Calculated properties

CsFe2F6 in Imma
functional: r2SCAN+rVV10
net magnetization: 0.00 μB per atom